Computed values

Formula, Symmetry, Theory, Remark, Alloy formation enthalpy from the P4/nmm parent compounds LaCoSnN and LaFeSnN [meV per atom]
La₂FeCoSn₂N₂, P-4m2, SOGGA, doubtful: it includes the strain energy of another functional's geometry, 10.55